## SrGaSiH (11-20) surface [P3m1, No. 156], 8.3 Å thick layer
r²SCAN results
slab thickness between the outermost nuclei: 8.647 angstrom

## Ag4Cu3 (100) surface [I4mm, No. 107], 5.6 Å thick layer
r²SCAN results
remark: doubtful: the cells may differ in a second way, such as a distortion that only some of them made, so their differences needn't come from the stated change
slab thickness between the outermost nuclei: 5.431 angstrom

## Sr2NiH5 (100) surface [I4mm, No. 107], 10.3 Å thick layer
r²SCAN results
slab thickness between the outermost nuclei: 9.793 angstrom
min. internuclear distance: 1.568 angstrom

## Cs2PdH2 (001) surface [Pnnm, No. 58], 13.6 Å thick layer
HSE results
slab thickness between the outermost nuclei: 11.06 angstrom
min. internuclear distance: 1.683 angstrom

## Sr2NH [R-3m], (11-20) surface, 13.2 Å film
HSE results
slab thickness between the outermost nuclei: 11.23 angstrom
min. internuclear distance: 2.398 angstrom

## HPbOI [Pnma], (010) surface, 10.4 Å film
HSE results
slab thickness between the outermost nuclei: 9.926 angstrom
min. internuclear distance: 0.961 angstrom

## KAg2SbSe4 [I-42m], (100) surface, 14.0 Å film
HSE results
slab thickness between the outermost nuclei: 13.74 angstrom
min. internuclear distance: 2.474 angstrom

## LaHS2 (110) surface [P21/m, No. 11], 10.1 Å thick layer
GGA-PBEsol results
slab thickness between the outermost nuclei: 8.818 angstrom
min. internuclear distance: 1.361 angstrom

## Cs2NiH4 [I4/mmm], (100) surface, 15.2 Å film
HSE results
slab thickness between the outermost nuclei: 14.34 angstrom
min. internuclear distance: 1.519 angstrom

## BaBePH (11-20) surface [P3m1, No. 156], 9.9 Å thick layer
HSE results
slab thickness between the outermost nuclei: 9.925 angstrom
min. internuclear distance: 1.435 angstrom

## K2MgH3F (010) surface [Immm, No. 71], 10.1 Å thick layer
HSE results
slab thickness between the outermost nuclei: 8.213 angstrom
min. internuclear distance: 1.979 angstrom

## HCoOCl (11-20) surface [P63mc, No. 186], 4.9 Å thick layer
HSE results
slab thickness between the outermost nuclei: 5.624 angstrom
min. internuclear distance: 0.971 angstrom

## FrRb4H5 (100) surface [Immm, No. 71], 4.2 Å thick layer
HSE results
slab thickness between the outermost nuclei: 2.328 angstrom
min. internuclear distance: 2.697 angstrom

## Na2ZnPH (100) surface [P21/m, No. 11], 6.0 Å thick layer
HSE results
slab thickness between the outermost nuclei: 4.559 angstrom
min. internuclear distance: 1.731 angstrom

## CaAlSiH (11-20) surface [P3m1, No. 156], 10.3 Å thick layer
HSE results
slab thickness between the outermost nuclei: 10.35 angstrom
min. internuclear distance: 1.659 angstrom

## Cs2NaMnH6 (11-20) surface [P-3m1, No. 164], 9.3 Å thick layer
HSE results
slab thickness between the outermost nuclei: 8.360 angstrom
min. internuclear distance: 1.657 angstrom